{"formula": "tetragonal MnCu₃N", "sg": "P4/mmm", "xc": "PBEsol", "remark": "not the ground state", "average DOS within approximately ±0.2 eV of the Fermi level [states/eV per atom]": 0.449, "spin polarization P close to the Fermi level [%]": -50.66, "largest atomic spin magnetic moment [μ_B]": 2.947}
{"formula": "monoclinic Na₆ZnGa₂", "sg": "C2/m", "case": "using the Na₆ZnSn₂ cell parameters", "xc": "PBE", "average DOS within approximately ±0.2 eV of the Fermi level [states/eV per atom]": 0.546}